{"formula": "interfacial Zr in the Cu(111)/TaN(111) coincidence cell (rocksalt TaN terminated by Ta)", "case": "areal solute density 1/0.72 nm⁻², commensurate 13:9 surface cells, θ = 13.9°, ε(TaN) = -2.3%, -2.3%", "xc": "GGA-PBEsol", "remark": "the same calculation in r2SCAN missed its lab check; an idealized interface, with no sites tried inside the TaN; the partner has distorted; the conductor would break within itself first", "Rice-Wang change in the work of separation per solute atom (negative if embrittling) (solute on the TaN fracture surface) [eV]": 0.08}
{"formula": "hydroxylated α-cristobalite SiO2(101) (single silanols, 4.9 OH/nm²)", "case": "band of the O-H stretch of weakly hydrogen-bonded OH bonded to Si (the lower in wavenumber of 2 such; 3 modes per cell) at the reacting site before the step O-H* + Si(nPr)(OMe)3 → O-Si(nPr)(OMe)2* + MeOH, simulation cell of 1.6 nm²", "xc": "GGA-PBEsol", "remark": "not checked against measurements", "infrared intensity (per cell, field normal to the surface) [km/mol]": 44}
{"formula": "extra S atom at the dangling bond of a Si atom bound to three C atoms near the interface of SiO2 on the (0001) and (000-1) faces of 4H-SiC", "case": "0.8 Å into the 4H-SiC from its (0001) silicon-face interface with SiO2 (interface 1)", "xc": "TASK", "remark": "one site in one model; shallow levels aren't counted; a lower structure may be missing; the passivant also bonds to other atoms; its rebonding leaves an atom further out short of a bond; its depth differs with its charge", "stable charge with the Fermi level at the VBM of 4H-SiC [e]": 1, "stable charge with the Fermi level at the CBM of 4H-SiC [e]": -1}
{"formula": "zinc-blende InP", "case": "native P interstitial (P_i), μ_tot(q = +1) = 0 μB, μ_tot(q = 0) = 1 μB", "xc": "HISS", "mass-weighted displacement ΔQ between the charge states (+1/0) [amu^½ Å]": 15.18, "largest displacement of an atom between the charge states (+1/0) [Å]": 1.22}
{"formula": "orthorhombic molybdenum nitride MoN", "sg": "No. 62", "case": "Cd_i diffusion, b < c < a", "xc": "optB86b-vdW on r2SCAN geometries", "remark": "not checked against measurements; the perfect host can distort, which makes this less sure", "migration barrier (along [010]) [eV]": 2.60, "migration barrier (within the (001) plane) [eV]": 2.84, "migration barrier (in all three dimensions) [eV]": 2.84, "solution energy at the highest saddle (against bulk Cd) [eV]": 13.50, "energy of the true interstitial above the lowest form, where it takes a host atom's site [eV]": 2.00, "migration barrier as a true interstitial, never resting on a host atom's site [eV]": 1.08}
{"formula": "Si adatom on Ir(110)", "xc": "transition-state theory on PBEsol", "remark": "the same calculation in r2SCAN+rVV10 missed its lab check on barriers; the prefactor is assumed, and may be tenfold off", "rate per path of exchange with a surface atom (25 °C) [s⁻¹]": 1.5e-07, "rate per path of exchange with a surface atom (100 °C) [s⁻¹]": 0.0011, "rate per path of exchange with a surface atom (250 °C) [s⁻¹]": 27, "rate per path of exchange with a surface atom (400 °C) [s⁻¹]": 7500}
{"formula": "aqueous Ge-Si scission with HF as the etching species (Ge(SiH3)(OH)2-SiH3 cluster for SiGe)", "case": "etchant at 1 mol/L, no additional explicit waters, direct adduct-free path", "xc": "LC-ωPBE-D3(BJ)/SMD//B3LYP-D4", "remark": "this method missed its lab check; the change with temperature is unreliable; ωB97M-V's barriers for Ge and SiGe are far above those from measured etch rates", "log10 of the Eyring rate per bond in s⁻¹ (80 °C, 1 mol/L of etchant)": -14.7}
{"formula": "C2H4 on fluorinated anatase TiO2(101), 5.2 terminal + 5.2 bridging F per nm²", "case": "not dissociated, surface concentration 0.86E14 cm-2", "xc": "ωB97M-V//r2SCAN+rVV10", "remark": "not checked against measurements", "adsorption energy (negative if bound) [eV]": -0.22}
{"formula": "gaseous NbFCl", "case": "name: chlorofluoroniobium", "xc": "binary-encounter-Bethe (BEB) theory on G0W0 levels//ωB97X-D3(BJ)", "remark": "not checked against measurements", "electron-impact ionization rate coefficient (Maxwellian electrons, kT = 2 eV) [m³/s]": 4.7e-16, "electron-impact ionization rate coefficient (Maxwellian electrons, kT = 3 eV) [m³/s]": 3.1e-15, "electron-impact ionization rate coefficient (Maxwellian electrons, kT = 5 eV) [m³/s]": 1.7e-14, "electron-impact ionization rate coefficient (Maxwellian electrons, kT = 10 eV) [m³/s]": 7.7e-14}
{"formula": "gas-phase reaction Ta(OH)Cl4 + H2O → Ta(OH)2Cl3 + HCl", "xc": "CCSD(T)//ωB97X-D3(BJ)", "remark": "the same calculation in ωB97M-V missed its lab check on activation energies; its basis overbinds saddles with such heavy atoms, so the barrier is probably too low", "activation enthalpy at 298 K (from separated reactants, singlet path) [kJ/mol]": 0.7}
{"formula": "amorphous multicomponent oxide with In, Ga and Zn cations in a mole ratio of 1:1:2", "case": "O atom (bonded to 1 Ga and 2 Zn at 1.84 to 1.97 Å), defect-free, melt-quenched sample 7", "xc": "HSE06 on r2SCAN geometries", "remark": "such values missed their lab check; a learned potential made the glass", "quadrupole coupling C_Q of ¹⁷O [MHz]": 5.18}
{"formula": "theta-Al2O3", "case": "Hf–Si defect pair (Hf_Al–Si_Al), charge -1, spin 1/2, on the Al site with 4 O at a mean 1.77 Å and the Al site with 6 O at a mean 1.93 Å, about Cs symmetry, nucleus: Al with 4 O at 1.76 to 1.81 Å, 2.98 Å from the atom with the most spin, mean of 2 alike", "xc": "r2SCAN on HSE06 geometries", "remark": "the isotropic part lacks core polarization", "isotropic ²⁷Al hyperfine coupling a [MHz]": 67.9, "axial ²⁷Al hyperfine coupling b (A∥ = a + 2b) [MHz]": 11.2}
{"formula": "bond-breaking step CH3OH* → CH2OH* + hydrogen adatom on rhodium (211) with a preadsorbed CH2CHCH2 density of 2.8 nm⁻²", "case": "A = 1.07 nm²", "xc": "harmonic transition-state theory on RPBE//rev-vdW-DF2", "log10 of the backward rate constant in s⁻¹ (300 °C, per site at unit coverages)": 7.0}
{"formula": "cubic nickel silicide Ni3Si", "sg": "No. 221", "case": "Mg on the Ni site (Mg_Ni), element-rich limits at μi = μi(pure element) or where a vacancy formation energy reaches zero, other compounds neglected", "xc": "optB86b-vdW on r2SCAN geometries", "remark": "not checked against measurements", "solution energy (Ni-rich, Mg from bulk Mg) [eV]": 0.75, "solution energy (Si-rich, Mg from bulk Mg) [eV]": 0.15}
{"formula": "the reaction HCHO* → HCO* + H* on Mo(110) precovered with 1.1 PhMe per nm²", "case": "1.75 nm² cell", "xc": "optB88-vdW//rev-vdW-DF2", "remark": "the same calculation in rev-vdW-DF2 missed its lab check on clean surfaces' barriers; the clean surface's cell may differ in width", "energy of the transition state less that on the clean surface, both relative to the gas [eV]": -0.03}
{"formula": "isolated Co adatom on Ta(110) whose top layer contains Pd at a fraction of 1/4", "xc": "r2SCAN+rVV10", "remark": "not checked against measurements; a lower route may have been missed; functionals disagree on its spin; the added element's arrangement is assumed", "barrier for exchange with a surface atom [eV]": 0.980}
{"formula": "ionization of the monoanion [Ta(C2O4)(OH)4]⁻ to the dianion [TaO(C2O4)(OH)3]²⁻ and H⁺ in aqueous media", "case": "ligand, in any protonation state: oxalate", "xc": "r2SCAN-D4/SMD//B3LYP-D4 with 12 explicit outer waters", "remark": "the same calculation in ωB97M-V/SMD missed its lab check; the method's mean absolute error on like measurements is 2.6 log units", "pKa at 25 °C": 7.7}
{"formula": "Be and Ge co-doped wurtzite AlN (12.5% and 12.5% of cation sites, respectively)", "case": "zero pressure, single Al36Be6Ge6N48 SQS realization, lowest switching path found with all atoms free to move independently, 48 f.u.", "xc": "GGA-PBEsol", "remark": "not checked against measurements", "switching barrier [meV per formula unit]": 80.1}
{"formula": "amorphous multicomponent oxide with In, Ga and Zn cations in a mole ratio of 2:1:3", "case": "O atom (neighbours Zn at 1.99 Å (which has 4 O), Zn at 2.00 Å (4 O), In at 2.33 Å (6 O), In at 2.42 Å (6 O), In at 2.58 Å (6 O); 2.69 Å from the defect) at an O vacancy holding one H (charge -1; as H on metal; the missing O was bonded to 1 In and 3 Zn; nearest metals Zn at 2.0 Å, Zn at 2.2 Å, In at 2.2 Å, Zn at 2.4 Å and Zn at 3.2 Å)", "xc": "LAK on r2SCAN geometries", "remark": "such values missed their lab check; a learned potential made the glass; it may ionize in a larger cell; metals trap two of the electrons, and in HSE06 such forms are almost never as stable as charge +1; the sign means little, as η is near 1", "quadrupole coupling C_Q of ¹⁷O [MHz]": 1.84, "field-gradient asymmetry η": 0.90}
{"formula": "Cu diffusion along the coincidence interface of Rh(111) with Si-terminated 3C-SiC(111)", "case": "4:3 surface unit cells, twist angle 30°, in-plane strain in SiC of 0.7% and 0.7%", "xc": "GGA-PBEsol", "remark": "the same calculation in r2SCAN missed its lab check; an idealized interface", "energy of the substitutional Cu above the most stable state of Cu there [eV]": 0.00, "energy of the pair of substitutional Cu and a vacancy on Rh sites above the most stable state of Cu there [eV]": 1.71}
{"formula": "the gas-phase dissociative ionization e⁻ + TaCl3(OiPr)2 → TaCl3(OiPr)⁺ + OiPr + 2 e⁻", "xc": "PBE0-D3(BJ)//ωB97X-D3(BJ)", "remark": "not checked against measurements", "thermochemical threshold energy at 0 K [eV]": 10.43}
{"formula": "amorphous multicomponent oxide with In, Ga and Zn cations in a mole ratio of 1:3:2", "case": "O atom (neighbours Ga at 1.85 Å (which has 4 O), Zn at 1.93 Å (4 O), In at 2.12 Å (4 O); 2.63 Å from the defect) at an O vacancy (charge +2; the missing O was bonded to 2 Ga; nearest metals Ga at 1.6 Å, Ga at 2.7 Å, Zn at 2.8 Å, Ga at 3.1 Å and In at 3.5 Å)", "xc": "LAK ΔSCF on r2SCAN geometries", "remark": "not checked against measurements; a learned potential made the glass; includes a lasting rearrangement of the glass; without the cell's charged background, about 0.2 eV higher per unit of positive charge", "core-level O 1s binding-energy shift (relative to its element's mean in the defect-free film) [eV]": 0.06}
{"formula": "w-AlN", "case": "Y–H defect pair (Y_Al–H_i), charge 0, spin 1/2, about Cs symmetry, nucleus: N with 4 Al at 1.88 to 1.91 Å, 2.27 Å from the atom with the most spin", "xc": "r2SCAN on HSE06 geometries", "remark": "this charge is never the stable one", "quadrupole coupling eQVzz/h of ¹⁴N [MHz]": -0.09, "net spin on the atom (in its Voronoi cell) [electrons]": 0.073}
{"formula": "Hf2Si2O5N2 glass", "case": "one H2O molecule, site of lowest insertion energy in one supercell, nearest atom of the unperturbed glass 2.15 Å from its center, tightest contact H–O 1.29 Å, thermal motion neglected", "xc": "r2SCAN+rVV10", "remark": "a learned potential made the glass; for the intact gas, which may also react with the glass", "harmonic wavenumber of the guest with the glass held still (7th highest mode) [cm-1]": 580, "harmonic wavenumber of the guest with the glass held still (8th highest mode) [cm-1]": 400, "harmonic wavenumber of the guest with the glass held still (9th highest mode) [cm-1]": 220}
{"formula": "monoclinic O2Zr", "case": "Mg–vacancy defect pair (Mg_Zr–V_O), charge -1, spin 1/2, on the O site with 3 Zr at a mean 2.09 Å, about C1 symmetry, nucleus: Zr with 6 O at 2.05 to 2.26 Å, 3.43 Å from the atom with the most spin", "xc": "HSE", "remark": "hardly checked against measurements for such a metal; much of the isotropic part may be the PAW potential's error; the isotropic part is numerically unsure by about 3 MHz; the orbital term is left out, and may be large; the isotropic part lacks core polarization", "isotropic ⁹¹Zr hyperfine coupling a [MHz]": -51.7}
{"formula": "Si vacancy with added H near the interface of HfO2/SiO2 on Si(001)", "case": "in the silicon, 3.0 Å away from interface 1 with SiO2, top (001) face", "xc": "TASK", "remark": "one site in one model; one charge is only metastable; the same calculation in HSE06 missed its lab check", "transition level above valence band of Si (-1/-2) [eV]": 1.29}
{"formula": "aqueous conversion of [Zr(C4H5NO4)(OH)2(H2O)2] (pentagonal bipyramidal, singlet, ligand bound by 1 amine N and 2 carboxyl O) to [Zr(C4H5NO4)(OH)2(H2O)3] (dodecahedral, singlet, ligand bound by 1 amine N and 2 carboxyl O)", "case": "balanced by liquid water; ligand, in any protonation state: iminodiacetate", "xc": "ωB97M-V/SMD//B3LYP-D4 with no outer waters", "remark": "not checked against measurements", "standard Gibbs energy change at 25 °C [kJ/mol]": 19.2}
{"formula": "hafnon (HfO4Si)", "case": "N–vacancy defect pair (N_O–V_O), q = +3, point group C1", "xc": "RPBE at r2SCAN's lattice", "bond length N-O (at the defect) [Å]": 1.565}
{"formula": "In-Zn-O in the amorphous phase (In:Zn at. ratio 2:1)", "case": "Zn atom (bonded to 4 O; 2.58 Å from the defect) at an O vacancy (charge +2; the missing O was bonded to 2 In and 1 Zn; nearest metals In at 2.4 Å, Zn at 2.6 Å, In at 2.8 Å, In at 3.0 Å and In at 3.1 Å)", "xc": "HSE06 on r2SCAN geometries", "remark": "such values missed their lab check; a learned potential made the glass", "quadrupole coupling C_Q of ⁶⁷Zn [MHz]": 57.0}
{"formula": "2H-MoTe2 (P63/mmc) substitutionally doped with rhenium to 2.6×10²⁰ cm⁻³ (2% of the molybdenum sites)", "case": "bulk, supercell with neutral dopants, fixed undoped r2SCAN+rVV10 lattice, Wyckoff site symmetry mm2, spin-orbit coupling omitted", "xc": "LAK on r2SCAN+rVV10 geometries", "remark": "not checked against measurements; another form is close in energy, and other methods may prefer it; other states lie between the host-like edges", "calculated gap between the doped cell's filled and empty bands (at the sampled k-points) [eV]": 0.495}
{"formula": "hydrolysis of the Ta–O bond in the Ta2O5 cluster model TaO(OH)2-OTaO(OH)2 by H2O in aqueous solution", "case": "hydrolysis pathway, in pure water, 3 extra water molecules treated explicitly", "xc": "ωB97M-V/C-PCM//B3LYP-D4", "remark": "this method missed its lab check; the change with temperature is unreliable; the metal has fewer neighbors than in many solids, so may react far more easily than its film; the metal may hold too few waters; ωB97M-V's barriers on metals are below measured ones; forms with a further bridge, which can be much lower, were left out", "log10 of the Eyring rate per bond in s⁻¹ (80 °C, in pure water)": 2.6, "log10 of the Eyring rate per bond in s⁻¹ (160 °C, in pure water)": 4.4}
{"formula": "In-Zn-O in the amorphous phase (In:Zn at. ratio 5:1)", "case": "O atom (bonded to 4 In; 3.41 Å from the defect) at interstitial H (charge -1; as a hydroxyl; nearest metals Zn at 2.5 Å, In at 2.6 Å, In at 2.6 Å, In at 2.7 Å and In at 3.1 Å)", "xc": "LAK on r2SCAN geometries", "remark": "such values missed their lab check; a learned potential made the glass; it may ionize in a larger cell; metals trap two of the electrons, and in HSE06 such forms are almost never as stable as charge +1; includes a lasting rearrangement of the glass", "quadrupole coupling C_Q of ¹⁷O [MHz]": -1.48}